Calculated properties

rev-vdW-DF2//r2SCAN+rVV10 predicts that WCl5 adsorbed on bare anatase TiO2(101) (coverage 0.86 per nm², intact) (remark: not checked against measurements) has an E_slab+ads − E_slab − E_ads,free of -1.80 eV.

r2SCAN predicts that P on C's site next to interstitial H in 4H-SiC [P63mc] (in its lowest form at each charge) (remark: the pair may not be bound; not checked against measurements) has a trap level E_t − E_v (+2/0) of 0.72 eV, a dε(+2/0)/dP, referenced to the VBM of -6 meV/GPa and a pressure coefficient of the depth of the (+2/0) charge transition level below the conduction band edge of 9 meV/GPa.

HSE06 predicts that C on Al's site next to interstitial O in alpha-Al2O3 [R-3c] (charge 0, spin 1/2, about C1 symmetry, nucleus: Al with 6 O at 1.82 to 2.05 Å, 1.82 Å from the atom with the most spin) (remark: this charge is never the stable one) has a ²⁷Al quadrupolar coupling constant of -3.64 MHz, a η of 0.39, a Voronoi spin population of the atom of -0.003 electrons, a s-orbital spin population in the atom's PAW sphere of -0.002 electrons and a p-orbital spin population in the atom's PAW sphere of -0.003 electrons.

HSE06-D3(BJ)//r2SCAN+rVV10 predicts that the reaction O-H* + SiMe3(NMe2) → O-SiMe3* + HNMe2 (first ligand exchange) on hydroxylated (0001) slab of hexagonal La2O3 bearing 10.0 OH per square nanometer of surface (1.20 nm² surface cell) (remark: r2SCAN+rVV10 missed its lab check on barriers; a higher saddle may lie on the way) has an energy barrier measured from the adsorbed state of 1.02 eV, an energy of the transition state above the separated reactants of 0.05 eV, a reverse activation energy from the adsorbed products of 2.09 eV and an E_a,overall incl. desorption (largest energy increase from any state to a later one) of 1.02 eV.